Simulation summary

PBEsol ΔSCF on r²SCAN+rVV10 geometries gives a surface In atom (bonded to 5 O; 1.5 Å below the adsorbate-free surface's top heavy atom) beside the adsorbed product of the step O-InMe2* + H2O → O-InMe(OH)* + CH4 (earlier: InMe3 binds at O-H and loses Me as CH4) on hydroxylated bixbyite In2O3(111), with 3.4 bridging OH per nm² (coverage 0.56 per nm²) (remark: its lab check passed, but had no case like this; the product may have lower forms) an E<sub>B</sub>(In 3d5/2) − E<sub>B</sub>(substrate In 3d5/2) of 0.49 eV.
PBEsol ΔSCF on r²SCAN+rVV10 geometries predicts that a surface In atom (bonded to 3 P, and to Cl of the adsorbate; 0.5 Å below the adsorbate-free surface's top heavy atom) beside intact adsorbed SiMe3Cl on bare InP (110) substrate (surface concentration Γ = 0.68 nm⁻²) (remark: its lab check passed, but had no case like this) has an E<sub>B</sub>(In 3d5/2) − E<sub>B</sub>(substrate In 3d5/2) of 0.21 eV.